First-principles data

Be$_{2}$CdZn$_{2}$S$_{5}$ (space group R3m), under 8 GPa pressure by r2SCAN meta-GGA -> lattice constant a 3.595 Å, lattice constant c 45.49 Å, density 4.125 g/cm³, mean distance to the nearest neighbour 2.159 Å, shortest distance from Be to its first shell of neighbours 2.026 Å, longest distance from Be to its first shell of neighbours 2.160 Å
InGa$_{2}$P$_{3}$ (space group P6$_{3}$mc) by N12 -> energy of formation -0.32 eV/atom
AgAlSiSe$_{4}$ (space group I$\bar{4}$), ε_[001] = -1%, uniaxial by r2SCAN meta-GGA -> static permittivity 8.5
NiAs-type IrSn (space group P6$_{3}$/mmc), under 6 GPa pressure by optB86b-vdW (remark: without LO-TO splitting) -> top optical phonon 187 cm-1
Zr$_{3}$TaV$_{4}$Ge$_{4}$ (space group I4mm) by SOGGA -> density of states within about 0.4 eV of the Fermi level 0.488 states/eV per atom
Ca$_{6}$SSe$_{3}$Te$_{2}$ (space group C2/m) by GGA-PBEsol -> static permittivity 13.1
Sc$_{2}$InC (space group R$\bar{3}$m) by SevenNet-0 (machine-learned potential) -> energy of formation -0.61 eV/atom
ZnScAlSe$_{3}$Te (space group P1), keeping the ZnGaAlSe$_{3}$Te lattice by r2SCAN meta-GGA -> lowest optical phonon at the zone centre (negative if imaginary) 62.94 cm⁻¹, mean electronic relative permittivity 6.705, long-wavelength refractive index (mean over directions) 2.589
Hf$_{4}$GeC$_{2}$S (space group P$\bar{6}$m2) by GGA-PBEsol -> elastic constant C33 319.8 GPa, elastic constant C44 143.0 GPa, Poisson's ratio (Hill average) 0.221, longitudinal speed of sound in a polycrystal 5.351 km/s, transverse speed of sound in a polycrystal 3.201 km/s, elastic Debye temperature 427.5 K
CsAuS (space group Cmcm) by DFT-LDA -> volume 30.2 Å³/atom
IrCu3 (space group Pmmm) by r2SCAN+SOC -> volume 12.4 Å³/atom
Li$_{2}$Ba$_{2}$BiAs (space group P$\bar{6}$m2) by SCAN+rVV10 -> calculated smallest direct gap 0.966 eV
ZnSiN$_{2}$ (space group I$\bar{4}$2d), under 2.5 GPa pressure by CAM-B3LYP -> calculated band gap 7.87 eV
Ta$_{5}$NbS$_{6}$ (space group P$\bar{3}$1m) by HSE06 hybrid DFT -> calculated band gap 0.00 eV
AgTlSnCl5F (space group P1) by DFT-LDA (remark: doubtful: it includes the strain energy of another functional's geometry) -> energy of formation -1.18 eV/atom
Zn$_{3}$Se$_{2}$Te (space group Imm2), biaxially strained by +1.5% in the (001) plane by SevenNet-l3i5+D3(BJ) (machine-learned potential) -> volume 24.7 Å³/atom